Calculated properties

We ran r2SCAN-D4//ωB97X-D3(BJ) on the gas-phase ligand exchange MoCp2Cl2 + BH3 → MoHCp2Cl + BH2Cl (remark: not checked against measurements) and found that its Δ‡H at 298 K (singlet PES, referenced to separated reactants) is 34.1 kJ/mol. We ran CCSD(T)//ωB97X-D3(BJ) on the ligand redistribution SnHCl₃(g) + SiH₄(g) → SnH₂Cl₂(g) + SiH₃Cl(g) (remark: not checked against measurements; its basis overbinds saddles with such heavy atoms, so the barrier is probably too low) and found that its Δ‡H at 298 K (singlet PES, referenced to separated reactants) is 144.8 kJ/mol. When the gas-phase protolysis Sc(Me-amd)Cp2 + N2H4 → Sc(Me-amd)(NH2NH)Cp + CpH (Me-amd: N,N'-dimethylacetamidinate) is calculated with r2SCAN-D4//ωB97X-D3(BJ) (remark: the same calculation in ωB97M-V missed its lab check on activation energies), the Δ‡H at 298 K (singlet PES, referenced to separated reactants) is 69.2 kJ/mol. We ran r2SCAN-D4//ωB97X-D3(BJ) on the gas-phase ligand exchange Co(tmeda)Cl2 + SiH2I2 → Co(tmeda)ClI + SiH2ClI (tmeda: tetramethylethylenediamine) (remark: not checked against measurements) and found that its H(TS) − H(separated reactants) at 298 K on the quartet path is 42.7 kJ/mol.